Computed values

Mo4 Nb2 W3 (P-3m1)
functional: isotropic Eliashberg theory in r2SCAN
isotropic Eliashberg Tc (r2SCAN): 0.0 K